Q: What does HISS give for substitutional Ir on the In site (Ir$_\text{In}$) in cubic In$_2$O$_3$ (In site type: 6 × O at mean 2.18 Å, spin polarization 2 μB at q = +2 and 1 μB at q = +1) (remark: such values missed their lab check)?
A: The reorganization energy in charge state +2, from the optimized geometry of charge state +1 is 0.84 eV, the electron–phonon coupling strength (Huang–Rhys factor) in charge state +2, from the geometry of charge state +1 is 18, the 1D effective phonon energy ħΩ, charge +2, +2/+1 CCD is 42 meV, the reorganization energy in charge state +1, from the optimized geometry of charge state +2 is 0.93 eV, the electron–phonon coupling strength (Huang–Rhys factor) in charge state +1, from the geometry of charge state +2 is 20 and the 1D effective phonon energy ħΩ, charge +1, +2/+1 CCD is 43 meV.

Q: What does r2SCAN molecular dynamics give for the recoil ejection of AlO from the surface of pristine Al(111) after an uptake of 1.2 O atoms nm⁻² (kick along the outward normal to the group AlO as a whole with ligands that it shared with its neighbours, which has 9 Al-Al and 2 O-Al bonds to the surface and whose Al lies 0.76 Å below the highest atom, 0.83 nm² cell at 0 K) (remark: not checked against measurements)?
A: The estimated outward kinetic energy of the ejected AlO after a recoil of 11.1 eV is 1.37 eV and the estimated outward kinetic energy of the ejected AlO after a recoil of 12.08 eV is 3.14 eV.

Q: What does RPBE on r2SCAN geometries give for the recoil ejection of I from the surface of H-terminated Si(100)-(2×1) (initially one H per dimer atom) with 3.4 H atoms per nm² replaced by I (I knocked outward at 0° to the surface normal, no atom higher, 1 I-Si bond to the substrate, 1.18 nm² supercell at 0 K) (remark: the same calculation in r2SCAN missed its lab check on differences between elements' cohesive energies)?
A: The unrelaxed removal energy of neutral I (all atoms fixed) is 2.75 eV.

Q: What does PBEsol on r2SCAN geometries give for one impact of a neutral 25 eV Ar atom on α-cristobalite SiO2(101) with 4.9 single silanols per nm², after adding 4.9 HCl per nm² (incident along the normal, aimed at a point 0.1 Å from the highest Si atom, on a line that passes 1.42 Å from Cl 2.3 Å above the top and 0.07 Å from H 0.8 Å above the top, slab at 0 K, at the moment of the greatest force on the projectile) (remark: not checked against measurements; one trajectory, not a mean)?
A: The potential energy with respect to the substrate at rest and the projectile at infinite separation is 5.30 eV.